Calculated properties

Task: estimate the r²SCAN on HSE06 geometries result for the H-Al pair (Hᵢ–Al_Si) in 4H-SiC (No. 186) (4H polytype, charge -1, spin 1/2, on the quasi-cubic site of Si, about Cs symmetry, nucleus: Si with 4 C at 1.88 to 1.89 Å, 3.98 Å from the atom with the most spin) (remark: this charge is never the stable one; the isotropic part lacks core polarization).
Answer: isotropic ²⁹Si hyperfine coupling a -33.1 MHz and axial ²⁹Si hyperfine coupling b (A∥ = a + 2b) -2.99 MHz

Q: What does DD-PBE0 on HSE06 geometries give for the H-Ag pair (Hᵢ–Ag_Si) in diamond cubic Si (charge +1, spin 1/2, about C1 symmetry, nucleus: Si with 3 Si at 2.32 to 2.35 Å and 1 Ag at 2.52 Å, with the most spin) (remark: the isotropic part lacks core polarization)?
A: The isotropic ²⁹Si hyperfine coupling a is -89.6 MHz and the axial ²⁹Si hyperfine coupling b (A∥ = a + 2b) is -34.8 MHz.

Q: What does PBEsol on HSE06 geometries give for the O-Sn pair (Oᵢ–Sn_Si) in α-quartz SiO₂ (charge +2, spin 1, about C1 symmetry, nucleus: Si with 4 O at 1.56 to 1.92 Å, 2.77 Å from the atom with the most spin) (remark: the isotropic part lacks core polarization)?
A: The isotropic ²⁹Si hyperfine coupling a is -13.3 MHz and the axial ²⁹Si hyperfine coupling b (A∥ = a + 2b) is -2.75 MHz.

Q: What does DFT-HSE06 give for N on Si's site in beta-Si3N4 (P63/m) (charge -2, spin 1/2, about C1 symmetry, nucleus: Si with 4 N at 1.73 to 1.78 Å, 2.76 Å from the atom with the most spin) (remark: the isotropic part lacks core polarization)?
A: The isotropic ²⁹Si hyperfine coupling a is -14.2 MHz and the axial ²⁹Si hyperfine coupling b (A∥ = a + 2b) is -1.96 MHz.